| crystal | space group | method | result |
|---|---|---|---|
| KH3As4O12 | P1 | DFT (r2SCAN) | energy separation ΔE to the next valence band 0.02 eV |
| Hf2ZrAu4Sn4 intermetallic | I-42m | r2SCAN shifted to the HSE06 gap | calculated absorption onset relative to the band gap 0.68 eV; direct absorption edge (α = 10 μm⁻¹) 1.61 eV; optical absorption coefficient for vertical transitions at a wavelength of 589 nm 67 per μm; limiting efficiency of a 0.5-micrometre-thick solar cell based on the direct absorption spectrum 11.1 % |
| La3Cu4Au2 intermetallic | C2/m | DFT (r2SCAN) | dip position in the reflection spectrum 510 nm; reflectance at the dip 37 % |
| SrCu3Si (strontium copper silicide) | P4/nmm | DFT (r2SCAN) | absorption cross section per unit volume of a small sphere in water from 400 to 700 nm 26 μm²/μm³; absorption cross section per unit volume of a small sphere in water from 700 to 1350 nm 6.6 μm²/μm³ |
| Sc4CoAg3 intermetallic | P4/mmm | DFT (r2SCAN) | magnetization M 0.09 μB per atom |
| Na3BeAlSi2O8 | P21212 | DFT (r2SCAN) | hole mass along the a-axis 3.4 m₀; m*h,b 3.4 m₀ |
| V3Fe5 intermetallic | Im-3m | DFT (r2SCAN) | shortest Fe–Fe distance 2.51 angstrom; V–Fe nearest-neighbor distance 2.51 angstrom |
| C2H9NO6P2 | P-1 | r2SCAN+rVV10 | calculated electronic band gap 6.35 eV |
| Mg5CuIn4 intermetallic | P4/mmm | DFT (r2SCAN) | ε2^inter(3 eV) 6.5; ε2^inter(5 eV) 1.4 |
| BiIrS | P213 | DFT (r2SCAN) | mean net atomic charge of Bi from Bader analysis 0.78 e; mean net atomic charge of Ir from Bader analysis -0.17 e; mean net atomic charge of S from Bader analysis -0.61 e |
| ZnC8O4F4·4H2O | P-1 | r2SCAN+rVV10 | single-crystal elastic constant C45 3.1 GPa; single-crystal elastic constant C46 -2.2 GPa; single-crystal elastic constant C56 -6.8 GPa |
| KSb3O5 | P21/c | DFT (r2SCAN) | m*h,b 1.5 m₀; effective hole mass along a direction tilted 6° from the c axis 1.9 m₀; hole effective mass at 6° from the normal to the bc plane 6.7 m₀ |